HSE06 gives the Nb_Zr–O_i complex in baddeleyite (O2Zr) (charge -2, spin 1/2, about C1 symmetry, nucleus: Zr with 7 O at 2.05 to 2.38 Å, 3.42 Å from the atom with the most spin) (remark: hardly checked against measurements for such a metal; the isotropic part is numerically unsure by about 3 MHz; the isotropic part lacks core polarization) an isotropic ⁹¹Zr hyperfine coupling a of -5.65 MHz.